Calculated properties

Crystal  Symmetry  Case  Functional  Remark  Result
cubic lutetium dihydride  -  biaxially strained by -0.5% in the (111) plane  WC  -  DOS within ~0.2 eV of EF 0.192 states/eV per atom; mean Fermi speed 7.188 10⁵ m/s
TaCr  Cmmm  -  r2SCAN  without LO-TO splitting  ω_max(Γ) 237 1/cm